Calculations on GeHg₃O₄ (P1, no. 1) with r2SCANh (remark: without LO-TO splitting) yield a maximum zone-center phonon frequency (no LO-TO splitting) of 819 cm⁻¹.
Calculations on As₂CuO₆ (C2/m, no. 12) with r2SCAN+U (remark: without LO-TO splitting) yield a maximum zone-center phonon frequency (no LO-TO splitting) of 754 cm⁻¹.
Calculations on La₂O₅Sn (Pnma, no. 62) with r2SCANh (remark: without LO-TO splitting) yield a maximum zone-center phonon frequency (no LO-TO splitting) of 713 cm⁻¹.
Calculations on SrBe3O4 (P-62c) with r2SCANh (remark: without LO-TO splitting) yield a maximum zone-center phonon frequency (no LO-TO splitting) of 1014 cm⁻¹.
Calculations on Ca2Ga6O11 (Pnnm) with PBE0 (remark: without LO-TO splitting) yield a maximum zone-center phonon frequency (no LO-TO splitting) of 835 cm⁻¹.
Calculations on zinc orthosilicate (I-42d, no. 122) with DFT-r2SCAN (remark: without LO-TO splitting) yield a maximum zone-center phonon frequency (no LO-TO splitting) of 926 cm⁻¹.
Calculations on Bi₃LaTe₆ (P2₁/m, no. 11) with r2SCAN+rVV10 (remark: without LO-TO splitting) yield a maximum zone-center phonon frequency (no LO-TO splitting) of 147 cm⁻¹.
Calculations on O₄VZr (P2/c, no. 13) with r2SCAN+U (remark: without LO-TO splitting) yield a maximum zone-center phonon frequency (no LO-TO splitting) of 780 cm⁻¹.
With DFT-r2SCAN, we obtain for Ga2TeS2 (I41md) (remark: without LO-TO splitting) a maximum zone-center phonon frequency (no LO-TO splitting) of 383 cm⁻¹.
Calculations on Gd3Y5O12 (P1) with DFT-r2SCAN (remark: without LO-TO splitting) yield a maximum zone-center phonon frequency (no LO-TO splitting) of 583 cm⁻¹.
With r2SCANh, we obtain for LuO₆TaTi (P2₁/c, no. 14) (remark: without LO-TO splitting) a maximum zone-center phonon frequency (no LO-TO splitting) of 878 cm⁻¹.
With DFT-r2SCAN, we obtain for CdMg₂S₃ (Fdd2, no. 43) (remark: without LO-TO splitting) a maximum zone-center phonon frequency (no LO-TO splitting) of 384 cm⁻¹.
With DFT-r2SCAN, we obtain for Mg₃MoN₄ (Pmn2₁, no. 31) (remark: without LO-TO splitting) a maximum zone-center phonon frequency (no LO-TO splitting) of 882 cm⁻¹.
Calculations on CdMg₃S₄ (P-43m, no. 215) with HSEsol (remark: without LO-TO splitting) yield a maximum zone-center phonon frequency (no LO-TO splitting) of 346 cm⁻¹.
Calculations on Fe2TiO5 (Cmcm) with r2SCAN+U (remark: without LO-TO splitting) yield a maximum zone-center phonon frequency (no LO-TO splitting) of 784 cm⁻¹.
With r2SCAN+U, we obtain for YCrO3 (Pnma) (remark: without LO-TO splitting) a maximum zone-center phonon frequency (no LO-TO splitting) of 704 cm⁻¹.